Calculated properties

rhombohedral Cd₂Zn₅STe₆ (No. 160) | DFT (PBEsol) | volume: 28.3 Å³ per atom
MgHgS2 (P3m1), +0.75% uniaxial strain along [1-100] | PET-OMAD-S (machine-learned potential) (remark: without LO-TO splitting) | highest zone-center phonon: 346 cm⁻¹
tetragonal Ga₂AlNAs₂ (No. 119) | HSE12s | calculated smallest direct gap: 0.761 eV
orthorhombic BaAg₂SiS₄ (No. 23) | DFT (PBEsol) | formation energy: -0.94 eV per atom
α-BaHfP₂O₈, +1.5% strain applied along the [001] axis | r2SCAN meta-GGA | lowest optical phonon at the zone centre (negative if imaginary): 42.25 cm⁻¹ | mean electronic relative permittivity: 2.817 | long-wavelength refractive index (mean over directions): 1.678
Zr3IrGa5 (P-62m) | r2SCAN meta-GGA | formation energy: -0.75 eV per atom
MgAgP (P4/nmm) | DFT (PBEsol) | bulk modulus: 88 GPa
orthorhombic Ru-Rh compound RuRh₂ (No. 71) | r2SCAN meta-GGA | density of states within about 0.2 eV of the Fermi level: 0.901 states/eV per atom | mean Fermi velocity: 5.182 10⁵ m/s | Drude plasma energy (mean over directions): 7.764 eV | resistivity times mean free path, ρλ (mean over directions): 5.304 10⁻¹⁶ Ω m²
tetragonal ruthenium nickel germanide RuNi₃Ge₂ (No. 99) | HSE06 hybrid DFT | calculated band gap: 0.00 eV
orthorhombic Y-Ga compound YGa (No. 63) | HSE03 | density of states within about 0.2 eV of the Fermi level: 0.684 states/eV per atom | mean Fermi velocity: 3.045 10⁵ m/s
BaRu2Sb2 (I4/mmm) | TM | formation energy: -0.47 eV per atom
tetragonal Li₂TlPO₄ (No. 121), -0.5% strain applied along the [100] axis | HSE06 hybrid DFT | volume: 12.6 Å³ per atom